First-principles data

Compound, Symmetry, Case, Method, Result
Pb3SeTe2, No. 2, -, DFT-PBEsol, unit-cell edge length a 4.474 angstrom; lattice parameter b 7.749 angstrom; c 11.85 angstrom
W2SeTe3, P-6m2, "V substituting for W (site 1 of 3), 1 in 12", r2SCAN+rVV10, unit-cell edge length a 3.481 angstrom; c 27.75 angstrom; mean dopant-site bond length (CN = 6) 2.538 angstrom; ΔV/V (per-atom volumes) -0.251 %
Ti5Si3O, No. 193, "point defect Zr_Ti (8-fold site), x_Zr = 3.33%", DFT-r2SCAN, unit-cell edge length a 7.425 angstrom; c 5.149 angstrom; mean dopant-site bond length (CN = 8) 2.655 angstrom; ΔV/V (per-atom volumes) 1.010 %
Sr3Au9Ag2, C2/m, "Ni substituting for Au (8-fold site), 1 in 18", DFT-r2SCAN, unit-cell edge length a 14.59 angstrom; lattice parameter b 9.650 angstrom; c 4.618 angstrom; mean dopant-site bond length (CN = 8) 2.682 angstrom; ΔV/V (per-atom volumes) -1.543 %
YAuSi, No. 189, -, DFT-r2SCAN, unit-cell edge length a 6.994 angstrom; c 4.164 angstrom; mass density 8.866 g/cc; mean NN distance 2.723 angstrom; smallest interatomic separation 2.614 angstrom
YSb4Te7, P-3m1, -, r2SCAN+D3(BJ), unit-cell edge length a 4.354 angstrom; c 23.94 angstrom
BeCdGe2As4, No. 82, "point defect Si_Ge (site 1 of 2), substitution level 1/10", DFT-r2SCAN, unit-cell edge length a 5.652 angstrom; c 11.18 angstrom; mean dopant-site bond length (CN = 4) 2.393 angstrom; ΔV/V (per-atom volumes) -0.466 %
Ge5Si4C, Imm2, -, DFT-r2SCAN, unit-cell edge length a 3.760 angstrom; lattice parameter b 3.802 angstrom; c 26.85 angstrom
Pb2SeBr2, R-3m, -, r2SCAN+rVV10, unit-cell edge length a 4.368 angstrom; c 29.64 angstrom; mass density 6.644 g/cc; mean NN distance 3.048 angstrom; mean separation ⟨d⟩ between selenium and its 6 closest neighbors 3.087 angstrom
infinite-layer CaCuO2, -, "point defect F_O, substitution level 1/16", DFT-r2SCAN, unit-cell edge length a 3.856 angstrom; c 3.156 angstrom; mean dopant-site bond length (CN = 2) 2.012 angstrom; ΔV/V (per-atom volumes) 0.911 %
CuIn2AsS2, I-4m2, -, DFT-r2SCAN, unit-cell edge length a 4.100 angstrom; c 16.82 angstrom
BaSrPdAl, No. 160, -, DFT-r2SCAN, unit-cell edge length a 4.436 angstrom; c 26.01 angstrom